Calculated properties

In3PAs2 in P3m1, trigonal, +2% [0001] uniaxial strain / PET-OMat-S (machine-learned potential) / lowest zone-center optical phonon frequency (negative if imaginary) 41.36 cm^-1
Sr2TiCrO6 in P4/mmm, tetragonal / MACE-MPA-0 (machine-learned potential) / lowest zone-center optical phonon frequency (negative if imaginary) -43.79 cm^-1
ZrSn2N4 in Pm / PET-OMat-S (machine-learned potential) / lowest zone-center optical phonon frequency (negative if imaginary) -66.86 cm^-1
lithium niobate in R3m, rhombohedral / DFT (PBE) / lowest zone-center optical phonon frequency (negative if imaginary) 152.9 cm^-1 / orientationally averaged electronic relative permittivity ε_r,∞ 4.765 / direction-averaged n(0) 2.183 / Δn (n_e − n_o) -0.155; vs measured: LiNbO3 (R3c): electronic permittivity = 4.5 (single crystal, at 1060 nm, square of refractive index at 1.06 um), refractive index = 2.29 (single crystal, at 633 nm, listed as n0), size of the birefringence = 0.09 (single crystal, at 589 nm)